Computed values

Formula, Symmetry, Case, Theory, Remark, Result
W3NbS5Se3, P3m1, -, rev-vdW-DF2, -, DOS within ~0.4 eV of EF 0.249 states/eV per atom
β-PtTi, -, -, rSCAN, doubtful, DOS within ~0.2 eV of EF 1.306 states/eV per atom
BSbO4, P3121, -, SevenNet-0 (machine-learned potential), -, polycrystalline shear modulus in the Voigt-Reuss-Hill approximation 25.68 GPa; E_Hill 63.71 GPa; elastic constant C11 59.45 GPa; elastic constant C12 21.07 GPa; elastic constant C13 24.45 GPa; elastic constant C33 133.0 GPa
Al1 N6 Sc5, P2/m, -1% uniaxial strain along [001], GGA-PBEsol, -, distance from N to its farthest first-shell neighbor 2.246 Å; average lateral strain 0.183 %
ordered Cd0.5Zn0.5Se, P3m1, -, GGA-PBEsol, -, average volume per atom 25.3 Å³/atom
Li2TaNbO6, R-3, +0.75% uniaxial strain along [0001], GGA-PBE, -, hole conductivity effective mass (directional harmonic mean) 1.868 mₑ; ΔE vs. the undeformed cell 0.370 meV per atom; uniaxial tensile stress (negative in compression) 1.636 GPa
Hf2 K1 O6 Y1, P4/mmm, -, GGA-PBE, doubtful, hole conductivity effective mass (directional harmonic mean) 1.305 mₑ
Au1 B3 Sb3, Pm, -, GGA-PBE, -, mean Sb-site bond distance (CN = 3) 2.506 Å